{"compound": "Li2NbOsO6", "space_group": "R-3", "method": "PBEsol", "unit cell dimension a [angstrom]": 5.139, "lattice constant c [angstrom]": 13.61}
{"compound": "ScGe2SbTe5", "space_group": "P3m1", "system": "Mg on the Sc site, 1-in-4 replacement", "method": "rev-vdW-DF2", "unit cell dimension a [angstrom]": 4.216, "lattice constant c [angstrom]": 16.94, "avg. dopant–NN distance (6 neighbors) [angstrom]": 2.976, "relative change in volume per atom [%]": -0.553}
{"compound": "IrNiCuAl3", "space_group": "P4mm", "method": "PBE", "unit cell dimension a [angstrom]": 2.978, "lattice constant c [angstrom]": 8.835, "ρ_calc [g cm⁻³]": 8.382, "average nearest-neighbor distance [angstrom]": 2.553, "smallest interatomic separation [angstrom]": 2.514}
{"compound": "aluminum orthotantalate (AlTaO4)", "space_group": "P2/c", "method": "PBEsol", "unit cell dimension a [angstrom]": 4.530, "lattice parameter b [angstrom]": 5.456, "lattice constant c [angstrom]": 4.888, "ρ_calc [g cm⁻³]": 7.478, "average nearest-neighbor distance [angstrom]": 1.901, "conventional-cell β [degrees]": 91.41, "experiment": "AlTaO4 (alumotantite, Pbcn): density 7.47 g/cm³"}
{"compound": "Mg2TeSe", "space_group": "R-3m", "method": "PBEsol", "unit cell dimension a [angstrom]": 4.017, "lattice constant c [angstrom]": 19.70, "ρ_calc [g cm⁻³]": 4.618, "average nearest-neighbor distance [angstrom]": 2.811, "Te–neighbour distance averaged over the 6 closest atoms [angstrom]": 2.907}
{"compound": "LiC", "space_group": "Immm", "system": "Na on the Li site, 1-in-16 replacement", "method": "PBEsol", "unit cell dimension a [angstrom]": 3.644, "lattice parameter b [angstrom]": 4.858, "lattice constant c [angstrom]": 5.441, "avg. dopant–NN distance (7 neighbors) [angstrom]": 2.502, "relative change in volume per atom [%]": 3.383}
{"compound": "Cd2SnS2Se", "space_group": "I4mm", "system": "Al substituting for Sn, 1 in 5", "method": "PBEsol", "unit cell dimension a [angstrom]": 3.915, "lattice constant c [angstrom]": 16.80, "avg. dopant–NN distance (6 neighbors) [angstrom]": 2.505, "relative change in volume per atom [%]": -1.589}
{"compound": "Rb2TeS", "space_group": "P3", "method": "PBE", "unit cell dimension a [angstrom]": 9.623, "lattice constant c [angstrom]": 6.413}
{"compound": "GaAlAsSb", "space_group": "P3m1", "system": "Te on the Sb site, biaxially strained by -2% in the ordered crystal's own (0001) plane, 1 out of 9", "method": "LDA", "unit cell dimension a [angstrom]": 4.034, "lattice constant c [angstrom]": 6.923, "avg. dopant–NN distance (4 neighbors) [angstrom]": 2.650, "relative change in volume per atom [%]": 0.663}
{"compound": "Ga2S2Te", "space_group": "I41md", "method": "PBEsol", "unit cell dimension a [angstrom]": 7.080, "lattice constant c [angstrom]": 10.16}
{"compound": "AlCu", "space_group": "P63/mmc", "system": "Mn on the Cu site, 1-in-18 replacement", "method": "PBEsol", "unit cell dimension a [angstrom]": 2.758, "lattice constant c [angstrom]": 8.032, "avg. dopant–NN distance (12 neighbors) [angstrom]": 2.667, "relative change in volume per atom [%]": -0.104}
{"compound": "aluminium nitride (AlN)", "space_group": "I4/mmm", "system": "-2% biaxial strain in the (001) plane", "method": "PBE", "unit cell dimension a [angstrom]": 2.820, "lattice constant c [angstrom]": 4.153}
{"compound": "VHfS4", "space_group": "P2/m", "method": "PBE+D3(BJ)", "unit cell dimension a [angstrom]": 5.583, "lattice parameter b [angstrom]": 3.416, "lattice constant c [angstrom]": 5.934, "ρ_calc [g cm⁻³]": 5.249, "average nearest-neighbor distance [angstrom]": 2.416, "conventional-cell β [degrees]": 90.13}
{"compound": "TiSiC2", "space_group": "P3m1", "method": "PBE", "unit cell dimension a [angstrom]": 3.249, "lattice constant c [angstrom]": 5.158}
{"compound": "vacancy-ordered double perovskite rubidium hexachlorotitanate(IV)", "method": "PBE", "unit cell dimension a [angstrom]": 10.23, "ρ_calc [g cm⁻³]": 2.677, "average nearest-neighbor distance [angstrom]": 2.642, "smallest interatomic separation [angstrom]": 2.362, "experiment": "a = 9.94 Å (K2PtCl6 type (J1_1)), density 2.92 g/cm³ (298 K)"}
{"compound": "ZnCdTe2", "space_group": "Fdd2", "method": "PBEsol", "unit cell dimension a [angstrom]": 8.907, "lattice parameter b [angstrom]": 8.908, "lattice constant c [angstrom]": 12.46, "ρ_calc [g cm⁻³]": 5.817, "average nearest-neighbor distance [angstrom]": 2.676, "Zn–neighbour distance averaged over the 4 closest atoms [angstrom]": 2.633}
{"compound": "Sn2Si3C2Ge3", "space_group": "P1", "system": "In substituting for Sn (site 1 of 2), 1 in 6", "method": "r2SCAN", "unit cell dimension a [angstrom]": 3.666, "lattice parameter b [angstrom]": 5.416, "lattice constant c [angstrom]": 9.936, "avg. dopant–NN distance (2 neighbors) [angstrom]": 2.268, "relative change in volume per atom [%]": -0.331}
{"compound": "Ba3SrNb2O9", "space_group": "P-3m1", "method": "PBEsol", "unit cell dimension a [angstrom]": 5.928, "lattice constant c [angstrom]": 7.648}
{"compound": "FePtNi6", "space_group": "P4/mmm", "system": "Au on the Ni site (next to 8 Ni and 4 Pt), x_Au = 4.17%", "method": "PBEsol", "unit cell dimension a [angstrom]": 3.591, "lattice constant c [angstrom]": 7.046, "avg. dopant–NN distance (12 neighbors) [angstrom]": 2.620, "relative change in volume per atom [%]": 2.045}
{"compound": "LaNbN2Cl2", "space_group": "R3m", "method": "PBE+D3(BJ)", "unit cell dimension a [angstrom]": 3.769, "lattice constant c [angstrom]": 27.56, "ρ_calc [g cm⁻³]": 4.859, "average nearest-neighbor distance [angstrom]": 2.320, "mean spacing of neighbouring layers [angstrom]": 9.186}
{"compound": "TiHfCN", "space_group": "R3m", "system": "S on the C site, 1-in-7 replacement", "method": "PBEsol", "unit cell dimension a [angstrom]": 3.161, "lattice constant c [angstrom]": 15.35, "avg. dopant–NN distance (6 neighbors) [angstrom]": 2.408, "relative change in volume per atom [%]": 3.128}
{"compound": "W2Mo2SSe7", "space_group": "P3m1", "method": "r2SCAN+D3(BJ)", "unit cell dimension a [angstrom]": 3.283, "lattice constant c [angstrom]": 25.92}
{"compound": "PdNiSi4", "space_group": "R-3m", "method": "PBEsol", "unit cell dimension a [angstrom]": 3.938, "lattice constant c [angstrom]": 19.42, "ρ_calc [g cm⁻³]": 5.301, "average nearest-neighbor distance [angstrom]": 2.365, "smallest interatomic separation [angstrom]": 2.320}
{"compound": "1T-PtS2", "space_group": "P-3m1", "method": "r2SCAN+D3(BJ)", "unit cell dimension a [angstrom]": 3.552, "lattice constant c [angstrom]": 5.090, "ρ_calc [g cm⁻³]": 7.742, "average nearest-neighbor distance [angstrom]": 2.387, "S–neighbour distance averaged over the 3 closest atoms [angstrom]": 2.387, "experiment": "a = 3.54, c = 5.02 Å (CdI2 type (C6)), density 7.85 g/cm³ (hexagonal, 298 K)"}